At the r²SCAN level, BaAuF6 in C2/m shows a nearest-neighbour Au–F distance of 1.92 Å and a nearest-neighbour Ba–F distance of 2.60 Å.
At the r²SCAN level, trigonal LaPdAuSn in P-3m1 shows a nearest-neighbour Pd–Sn distance of 2.80 Å, a nearest-neighbour Au–Sn distance of 2.91 Å and a nearest-neighbour La–Pd distance of 3.02 Å.
According to r²SCAN, tetragonal RbMnCoAs2 in I-4m2 has a nearest-neighbour Co–As distance of 2.41 Å, a nearest-neighbour Mn–As distance of 2.41 Å and a nearest-neighbour Rb–As distance of 3.59 Å.
According to r²SCAN, triclinic Cs2SnP4O13 in P-1 has a nearest-neighbour P–O distance of 1.47 Å, a nearest-neighbour Sn–O distance of 2.03 Å and a nearest-neighbour Cs–O distance of 2.96 Å.
According to r²SCAN, Pt4B3 in C2/c has a nearest-neighbour Pt–B distance of 2.10 Å.
At the r²SCAN level, monoclinic Rb2WO4 in C2/m shows a nearest-neighbour W–O distance of 1.78 Å and a nearest-neighbour Rb–O distance of 2.82 Å.
At the r²SCAN level, orthorhombic Ba2SrAu in Cmcm shows a nearest-neighbour Sr–Au distance of 3.16 Å and a nearest-neighbour Ba–Au distance of 3.39 Å.
At the r²SCAN+rVV10 level, cubic AgCdSb in F-43m shows a nearest-neighbour Ag–Cd distance of 2.85 Å and a nearest-neighbour Ag–Sb distance of 2.85 Å.
According to r²SCAN, hexagonal HfZr2Zn6 in P6/mmm has a first-neighbor distance r(Zn–Zn) of 2.46 Å, a nearest-neighbour Hf–Zn distance of 2.93 Å and a nearest-neighbour Zr–Zn distance of 2.94 Å.
At the r²SCAN+rVV10 level, KEuAg2Te4 in P4mm shows a nearest-neighbour Ag–Te distance of 2.82 Å, a first-neighbor distance r(Te–Te) of 3.15 Å, a nearest-neighbour Eu–Te distance of 3.31 Å and a nearest-neighbour K–Te distance of 3.47 Å.
At the r²SCAN level, orthorhombic MgPd8Al2 in Immm shows a nearest-neighbour Pd–Al distance of 2.55 Å, a nearest-neighbour Mg–Pd distance of 2.66 Å and a first-neighbor distance r(Pd–Pd) of 2.66 Å.
At the r²SCAN level, hexagonal HfMnAs2 in P-6m2 shows a nearest-neighbour Mn–As distance of 2.58 Å and a nearest-neighbour Hf–As distance of 2.69 Å.
At the r²SCAN+rVV10 level, orthorhombic KLiPaSe3 in Cmcm shows a nearest-neighbour Li–Se distance of 2.51 Å, a nearest-neighbour Pa–Se distance of 2.87 Å and a nearest-neighbour K–Se distance of 3.31 Å.
According to r²SCAN, trigonal BaSc2S3 in P-3m1 has a nearest-neighbour Sc–S distance of 2.62 Å and a nearest-neighbour Ba–S distance of 3.10 Å.
According to r²SCAN, hexagonal Y3MnGaS7 in P6_3 has a nearest-neighbour Ga–S distance of 2.25 Å, a nearest-neighbour Mn–S distance of 2.50 Å and a nearest-neighbour Y–S distance of 2.76 Å.
According to r²SCAN, Sc3PTe2 in C2/m has a nearest-neighbour Sc–P distance of 2.63 Å and a nearest-neighbour Sc–Te distance of 2.86 Å.
According to r²SCAN+rVV10, monoclinic Cs2Li2CdCl6 in C2/m has a nearest-neighbour Li–Cl distance of 2.22 Å, a nearest-neighbour Cd–Cl distance of 2.61 Å and a nearest-neighbour Cs–Cl distance of 3.49 Å.
At the r²SCAN level, monoclinic V3MnFe in C2/m shows a nearest-neighbour V–Mn distance of 2.47 Å and a nearest-neighbour V–Fe distance of 2.48 Å.
At the r²SCAN level, orthorhombic CaAgZn10 in Pmmm shows a first-neighbor distance r(Zn–Zn) of 2.51 Å, a nearest-neighbour Ag–Zn distance of 2.77 Å and a nearest-neighbour Ca–Zn distance of 3.09 Å.
At the r²SCAN level, rhombohedral V7Rh6 in R-3m shows a first-neighbor distance r(V–V) of 2.12 Å and a nearest-neighbour V–Rh distance of 2.45 Å.
At the r²SCAN level, orthorhombic PbPuO4 in Pbcm shows a nearest-neighbour Pu–O distance of 1.85 Å and a nearest-neighbour Pb–O distance of 2.45 Å.
At the r²SCAN level, orthorhombic TaVMo6 in Cmmm shows a first-neighbor distance r(Mo–Mo) of 2.70 Å, a nearest-neighbour V–Mo distance of 2.70 Å and a nearest-neighbour Ta–Mo distance of 2.73 Å.
According to r²SCAN, trigonal Ca3Ni2Zn2P4 in P-3m1 has a nearest-neighbour Ni–P distance of 2.25 Å, a nearest-neighbour Zn–P distance of 2.37 Å, a nearest-neighbour Ca–P distance of 2.90 Å and a nearest-neighbour Ca–Ni distance of 3.05 Å.
At the r²SCAN level, monoclinic Ac2TiVS6 in P2_1/c shows a nearest-neighbour Ti–S distance of 2.41 Å, a nearest-neighbour V–S distance of 2.46 Å and a nearest-neighbour Ac–S distance of 2.98 Å.
At the r²SCAN+rVV10 level, monoclinic Cs2AgHg2Br8 in C2/m shows a nearest-neighbour Hg–Br distance of 2.47 Å, a nearest-neighbour Ag–Br distance of 2.60 Å and a nearest-neighbour Cs–Br distance of 3.60 Å.
At the r²SCAN level, orthorhombic YPu3N4 in Cmmm shows a nearest-neighbour Y–N distance of 2.46 Å and a nearest-neighbour Pu–N distance of 2.47 Å.
According to r²SCAN+rVV10, monoclinic Ba3OSe2 in C2/c has a nearest-neighbour Ba–O distance of 2.45 Å and a nearest-neighbour Ba–Se distance of 3.28 Å.
According to r²SCAN, trigonal Zr10CuSn7 in P-31m has a nearest-neighbour Zr–Cu distance of 2.75 Å, a nearest-neighbour Zr–Sn distance of 2.83 Å and a first-neighbor distance r(Zr–Zr) of 2.96 Å.
According to r²SCAN, rhombohedral CePuO4 in R-3m has a nearest-neighbour Pu–O distance of 2.33 Å and a nearest-neighbour Ce–O distance of 2.35 Å.
At the r²SCAN level, tetragonal Ta6CrRh in I4/mmm shows a nearest-neighbour Ta–Cr distance of 2.74 Å, a nearest-neighbour Ta–Rh distance of 2.74 Å and a first-neighbor distance r(Ta–Ta) of 2.81 Å.
At the r²SCAN level, Pd4Au2Zn3 in C2/m shows a nearest-neighbour Pd–Zn distance of 2.59 Å and a nearest-neighbour Au–Zn distance of 2.62 Å.
According to r²SCAN, rhombohedral HfV(PO4)3 in R3c has a nearest-neighbour P–O distance of 1.50 Å, a nearest-neighbour V–O distance of 1.81 Å and a nearest-neighbour Hf–O distance of 2.03 Å.